Simulation summary

| Formula | System | Functional | Remark | lg of the substrate-to-substrate uptake rate ratio, Mo(110) divided by SiO2, T = 150 °C | lg of the substrate-to-substrate uptake rate ratio, Mo(110) divided by SiO2, T = 250 °C |
|---|---|---|---|---|---|
| clean Mo(110) vs. amorphous SiO2 with 4.1 OH/nm² | initial uptake of Mo(CO)6 after the inhibitor (dimethylamino)trimethylsilane (100 Pa; a layer with a one-molecule gap in each cell wherever it stays), precursor supplied at 10 Pa | transition-state theory on optB88-vdW//r²SCAN+rVV10 (no better than guessing on published processes) | r2SCAN+rVV10 missed its lab check on sticking probabilities; first steps on ideal surfaces, not a film's selectivity; one patch of a glass that a learned potential made; the slab has a lower form; this approach missed its lab check on selectivity; uptake on Mo(110) may be too high; uptake on SiO2 is rough | 11.5 | 10.0 |